Task: estimate the r2SCAN result for Ge4Si5O18 (space group C2).
Answer: modulus of rigidity 36 GPa and Young's modulus 84 GPa

Q: What does r2SCAN give for triclinic RbMo2O4 (space group P1)?
A: The modulus of rigidity is 44 GPa and the Young's modulus is 116 GPa.

Q: What does r2SCAN+rVV10 give for trigonal InBi2 (space group P-3m1)?
A: The modulus of rigidity is 17.2 GPa and the Young's modulus is 46 GPa.

Task: estimate the r2SCAN+rVV10 result for rock-salt SrTe (space group Fm-3m).
Answer: modulus of rigidity 23 GPa and Young's modulus 58 GPa

Q: What does r2SCAN+rVV10 give for orthorhombic PdTa2O6 (space group Immm)?
A: The modulus of rigidity is 103 GPa and the Young's modulus is 268 GPa.

Q: What does r2SCAN give for LaAsSe (space group Pnma)?
A: The modulus of rigidity is 41 GPa and the Young's modulus is 103 GPa.

Task: estimate the r2SCAN+rVV10 result for 2H-tungsten ditelluride.
Answer: modulus of rigidity 20 GPa and Young's modulus 50 GPa
In the lab, WTe2 (Pmn21) shows a Young's modulus of 149.1 GPa (monolayer).

Q: What does r2SCAN give for trigonal Ta9WGa6C2 (space group P312)?
A: The modulus of rigidity is 134 GPa and the Young's modulus is 333 GPa.

Task: estimate the r2SCAN+rVV10 result for monoclinic Cs2AlOHF5 (space group P2_1/c).
Answer: modulus of rigidity 18 GPa and Young's modulus 46 GPa

Q: What does r2SCAN give for NaZnSb (space group P4/nmm)?
A: The modulus of rigidity is 15 GPa and the Young's modulus is 39 GPa.

Task: estimate the r2SCAN result for LiZnSCl (space group R3m).
Answer: modulus of rigidity 19 GPa and Young's modulus 51 GPa

Q: What does r2SCAN+U+rVV10 give for orthorhombic K2Co2O5 (space group Cmce)?
A: The modulus of rigidity is 13 GPa and the Young's modulus is 35 GPa.

Task: estimate the r2SCAN result for cubic Li2AuSn (space group F-43m).
Answer: modulus of rigidity 29 GPa and Young's modulus 77 GPa

Q: What does r2SCAN give for chalcopyrite BeSnAs2?
A: The modulus of rigidity is 47 GPa and the Young's modulus is 114 GPa.

Q: What does r2SCAN give for SrIn2P2 (space group P63/mmc)?
A: The modulus of rigidity is 38 GPa and the Young's modulus is 93 GPa.

Task: estimate the r2SCAN+rVV10 result for orthorhombic CaNiCo2O6 (space group Cmcm).
Answer: modulus of rigidity 70 GPa and Young's modulus 178 GPa